At the r2SCAN level, In2Au4BiSb (Amm2) (-0.8% uniaxial strain along [010]) shows a lattice constant a of 16.88 Å, a b-axis length of 3.933 Å, a length of lattice vector c of 10.79 Å, a volumetric mass density of 12.51 g/cm³, a mean distance to the closest neighbouring atom of 2.838 Å and a minimum first-shell coordination distance d_min of In of 2.846 Å.
At the PBEsol level, CaZnO2 (Pmmn) shows a lattice constant a of 3.173 Å, a b-axis length of 4.650 Å, a length of lattice vector c of 6.281 Å, a volumetric mass density of 4.926 g/cm³, a mean distance to the closest neighbouring atom of 2.167 Å and a minimum first-shell coordination distance d_min of Zn of 2.097 Å.